Computed values

Formula	Case	Method	Remark	Intrinsic barrier from the adsorbed state [eV]	TS energy relative to separated reactants [eV]	Backward barrier from an intermediate [eV]
non-crystalline HfO2 with 6.7 F atoms per square nanometre	ligand transfer F* + Hacac → acac* + HF, which hands acac to a top Hf atom (originally bonded to 5 F and 1 O), periodic surface cell, 1.19 nm² in area	rev-vdW-DF2//r2SCAN+rVV10	r2SCAN+rVV10 missed its lab check on barriers; a higher saddle may lie on the way; one patch of a glass that a learned potential made; the barrier may be largely the molecule's release from another site; the saddle may be that of another motion; the surface is metastable, as it has a lower form	1.15	-0.23	0.50